Simulation summary

Task: estimate the LC-ωPBE result for an N dangling bond (backed by two Si) near the interface of Si3N4 on Si(001) (3.3 Å into the amorphous Si3N4 from interface 1, total charge 0, reaction: N• + H2 → N-H + H) (remark: one path at one site in one model; the bonds that change differ from those named; an end point may not be fully relaxed; more than one step, with one saddle converged; the path dips below its end; not checked against measurements).
Answer: reverse barrier 0.59 eV

Task: estimate the HSE06-D3(BJ)//r²SCAN+rVV10 result for the reaction SiH2CH3* + H* → SiH2* + CH4(g) (elimination from an adsorbed fragment; the group's CH3 leaves with the other site's H) at neighbouring atoms of two dimers in one row (Ge-SiH2CH3 and Ge-H) on otherwise hydrogen-covered silicon (001)-(2×1) surface (2.36 nm² cell) (remark: not checked against measurements; the path's product lies well above the lowest).
Answer: reverse barrier (from the adsorbed products) 0.55 eV

Q: What does HSE06 give for an O vacancy near the interface of amorphous SiO2 on amorphous InGaZnO4 (model 2) (3.2 Å into the amorphous InGaZnO4 from interface 1, total charge +2, reaction: H in the O vacancy + H on a nearby anion → the vacancy + H2) (remark: one path at one site in one model; may include a change elsewhere in the stack; the products have a lower arrangement; the end differs between HSE06 and r2SCAN; not checked against measurements)?
A: The reverse barrier is 0.07 eV and the reaction energy (final less initial state) is 1.32 eV.

Q: What does RPBE//r²SCAN+rVV10 give for the ligand transfer Cl* + BBr3 → Br* + BClBr2, which hands Br to a top Hf atom (originally bonded to 4 O and 3 Cl) on chlorinated monoclinic HfO2(-111), with 9.2 Cl per nm² (1.31 nm² cell) (remark: r2SCAN+rVV10 missed its lab check on barriers; a far lower form of the product probably exists; a lower path may exist; includes the strain of a crowded layer)?
A: The reverse barrier (from the adsorbed products) is 1.66 eV.

Q: What does r²SCAN+rVV10 give for the etch step *AlF3 + HF(g) → *AlF3-F + H (on 1 O) (HF splitting its H-F bond) on fluorinated α-Al2O3(0001), with 15.3 bridging F per nm² (1.37 nm² cell) (remark: not checked against measurements; a lower path may exist; a surface atom is also pulled from its site; the reacting atom has left the lattice)?
A: The reverse barrier is 3.34 eV.

Task: estimate the HISS result for a Si dangling bond back-bonded to three O atoms near the interface of SiO₂ on Si₀.₇₅Ge₀.₂₅(110) strained to Si (4.3 Å into the amorphous SiO2 from interface 2, total charge 0, reaction: Si• + NH3 → Si-NH2 + H) (remark: one path at one site in one model; the bonds that change differ from those named; an end point may not be fully relaxed; the products have a lower arrangement; not checked against measurements).
Answer: reverse barrier 0.54 eV

Task: estimate the HSE06 result for a Si dangling bond (backed by two N and one O) near the interface of Si4O5N2 on Si(001) (1.9 Å into the amorphous Si4O5N2 from interface 1, total charge +1, reaction: Si-H + H on an anion → bare Si + H2) (remark: one path at one site in one model; the bonds that change differ from those named; not checked against measurements).
Answer: reverse barrier 1.12 eV

Task: estimate the rev-vdW-DF2//r²SCAN+rVV10 result for the etch step (*O)3Si(OH) + HF(g) + NH3(g) → (*O)2SiF(OH) + *OH + NH3(g) (HF breaking the Si-O back bond, with NH3 as the proton's relay) on a-SiO₂ surface, OH coverage 4.1 nm⁻² (at a site where one Si atom starts bonded to O at 1.60, O at 1.63, O at 1.64, O at 1.64 Å, 1.45 nm² cell) (remark: r2SCAN+rVV10 missed its lab check on barriers; a higher saddle may lie on the way; one patch of a glass that a learned potential made; one site of one small amorphous model; the saddle covers only a later part of the step; the saddle covers only part of the step; the surface is metastable, as it has a lower form).
Answer: reverse barrier (from the adsorbed products) 0.49 eV

Q: What does HISS give for a Si3≡Si• dangling bond near the Al₂O₃/Si(001) interface (0.9 Å into the Si from interface 1, the upper (001) face of Si against Al2O3, total charge 0, reaction: Si• + HF → Si-F + H) (remark: one path at one site in one model; the released atom ends up bonded, not free; more than one step, with one saddle converged; not checked against measurements)?
A: The reverse barrier is 0.59 eV.

Task: estimate the HSE06 result for an O vacancy near the interface of amorphous ZrO2 on amorphous Al2O3 (0.1 Å into the amorphous Al2O3 from interface 1, total charge +1, reaction: H in the O vacancy → the vacancy + H on a nearby anion) (remark: one path at one site in one model; an end point may not be fully relaxed; not checked against measurements).
Answer: reverse barrier 0.66 eV

Task: estimate the HSE06 result for an O vacancy near the interface of amorphous HfO2 on amorphous InGaZn4O7 (1.8 Å into the amorphous HfO2 from interface 1, total charge +2, reaction: H in the O vacancy + H on a nearby anion → the vacancy + H2) (remark: one path at one site in one model; may include a change elsewhere in the stack; not checked against measurements).
Answer: reverse barrier 0.81 eV

Task: estimate the r2SCAN result for intact Ge–Ge bond close to the GeO₂/Ge(001) interface (1.1 Å into the Ge from interface 1, total charge 0, reaction: Ge-Ge + H2 → Ge-H + H-Ge) (remark: one path at one site in one model; not checked against measurements).
Answer: reverse barrier 1.50 eV

Q: What does HISS give for a three-coordinated Si dangling-bond site (all three neighbours O) near the interface of SiO₂ on a Si(001) substrate, interface model 2 (2.6 Å into the amorphous SiO2 from interface 1, total charge +1, reaction: Si-H + H on an anion → bare Si + H2) (remark: one path at one site in one model; the same calculation in HSE06 missed its lab check)?
A: The reverse barrier is 0.42 eV.

Q: What does r2SCAN give for a regular Ga-O bond near the interface of amorphous Al2O3 on amorphous InGaZn4O7 (0.3 Å into the amorphous InGaZn4O7 from interface 1, total charge 0, reaction: Ga-O + H2 → Ga-H + H-O) (remark: one path at one site in one model; an end point may not be fully relaxed; the products have a lower arrangement; not checked against measurements)?
A: The reverse barrier is 0.29 eV and the reaction energy (final less initial state) is 0.69 eV.

Task: estimate the HISS result for a regular Si-O bond near the interface of HfO2/SiO2 on Si0.75Ge0.25(001) strained to Si (0.5 Å into the amorphous SiO2 from interface 1, the upper (001) face of Si0.75Ge0.25 against SiO2, total charge 0, reaction: Si-O + H2 → Si-H + H-O) (remark: one path at one site in one model; may include a change elsewhere in the stack; not checked against measurements).
Answer: reverse barrier 1.22 eV

Q: What does RPBE give for a N3≡Ga• dangling bond near the SiO₂/GaN(11̄00) interface (0.7 Å into the GaN from interface 2, total charge 0, reaction: Ga• + H2 → Ga-H + H) (remark: one path at one site in one model; a doubtful saddle; no saddle lies above both ends; the end was held apart, and is no minimum; not checked against measurements)?
A: The reverse barrier is 0.00 eV.

Task: estimate the HSE06 result for V_O near the interface of an amorphous Al₂O₃ layer on bixbyite In₂O₃(001) (2.4 Å into the bixbyite In2O3 from interface 1, total charge 0, reaction: the O vacancy + H2 → 2 H on its cations) (remark: one path at one site in one model; the products have a lower arrangement; not checked against measurements).
Answer: reverse barrier 1.35 eV and reaction energy (final less initial state) -0.92 eV

Q: What does HSE06 give for regular Zn-O bonding site near the all-amorphous interface of HfO₂ on InGaZnO₄ (0.4 Å into the amorphous HfO2 from interface 1, total charge 0, reaction: Zn-O + H2 → Zn-H + H-O) (remark: one path at one site in one model; the products have a lower arrangement; not checked against measurements)?
A: The reverse barrier is 0.43 eV.

Task: estimate the HSE06 result for a Ga DB backed by three N atoms near the interface of Si₃N₄ with the polar faces of GaN (0.6 Å into the GaN from interface 1, the Ga face, (0001), of GaN against Si3N4, total charge 0, reaction: Ga-H + HF → Ga-F + H2) (remark: one path at one site in one model; not checked against measurements).
Answer: reverse barrier 0.87 eV

Task: estimate the HSE06-D3(BJ)//r²SCAN+rVV10 result for the reaction N-SiH2Cl* + N2H4 → N-SiH2(NHNH2)* + HCl (co-reactant's ligand exchange; following N-H* + SiH2Cl2 → N-SiH2Cl* + HCl; the grafted Si is bonded to one NH of the surface) on beta-Si₃N₄ (0001) surface, 6.0 NH₂/nm² + 6.0 NH/nm² (1.50 nm² cell) (remark: r2SCAN+rVV10 missed its lab check on barriers; other bonds change too).
Answer: reverse barrier (from the adsorbed products) 0.63 eV and overall barrier (largest rise from any state to a later one, desorption included) 1.11 eV

Task: estimate the HISS result for an N dangling bond (backed by two Ga and one Al) near the interface of Si3N4 on the polar faces of Al0.25Ga0.75N (1.0 Å into the Al0.25Ga0.75N from interface 2, the N face, (000-1), of Al0.25Ga0.75N against Si3N4, total charge 0, reaction: N• + H2 → N-H + H) (remark: one path at one site in one model; the dangling bond's spin starts on another atom; the bonds that change differ from those named; the released atom ends up bonded, not free; an end point may not be fully relaxed; more than one step, with one saddle converged; the path dips below its end; not checked against measurements).
Answer: reverse barrier 0.67 eV

Task: estimate the rev-vdW-DF2//r²SCAN+rVV10 result for the reaction GeH4(g) + H* → GeH3* + H2(g) (exchange with a surface group; the molecule's Ge atom gives one of its own H atoms to the leaving group, and takes the surface's) at a surface Si atom on H/Si(001)-(2×1) with one subsurface P atom under the active site (2.36 nm² cell) (remark: not checked against measurements; other bonds change too; the product isn't quite the equation's; the saddle covers only part of the step).
Answer: reverse barrier (from the adsorbed products) 0.96 eV

Q: What does HSE06 give for a Ga dangling bond (back-bonds to two As and one O) near Al₂O₃ on In₀.₅Ga₀.₅As(001) with a cation-terminated surface (0.5 Å into the In0.5Ga0.5As from interface 1, the upper cation-terminated (001) face of In0.5Ga0.5As against Al2O3, total charge +1, reaction: Ga-H → bare Ga + H in a nearby bond) (remark: one path at one site in one model; the bonds that change differ from those named; a higher saddle may be missing; not checked against measurements)?
A: The reverse barrier is 0.97 eV.

Q: What does HSE06 give for a Si dangling bond bonded to two C atoms and one N atom near the interface between nitrided SiO2 and 4H-SiC(11-20) (0.6 Å into the 4H-SiC from interface 2, total charge -1, reaction: Si-H → H in one of that atom's back bonds) (remark: one path at one site in one model; the bonds that change differ from those named; this method missed its lab check)?
A: The reverse barrier is 0.33 eV.